formula & case & functional & remark & nuclear quadrupole coupling constant C_Q of ⁷¹Ga [MHz] \\
\hline
amorphous InGaZnO4 & Ga atom (bonded to 5 O; to 6 O without the defect; 2.32 Å from the defect) at an O vacancy holding two H (charge 0; as two H on metals; the missing O was bonded to 2 In, 1 Ga and 1 Zn; nearest metals In at 2.1 Å, Zn at 2.2 Å, Ga at 2.3 Å, In at 2.6 Å and Zn at 3.0 Å) & HSE06 on r²SCAN geometries & such values missed their lab check; a learned potential made the glass & 21.6 \\